Calculated properties

diamond cubic Si, complex of a substitutional tin impurity and a substitutional platinum impurity, charge -1, spin 1/2, about C1 symmetry, nucleus: Pt with 3 Si at 2.31 Å and 1 Sn at 2.56 Å, part of the defect and with the most spin by HSE06 (remark: transition-metal guests' couplings missed their lab check; sensitive to the k-mesh; rough, as it's sensitive to the k-mesh; the orbital term is left out, and may be large) -> anisotropic ¹⁹⁵Pt hyperfine coupling constant b (A∥ = a + 2b) 279 MHz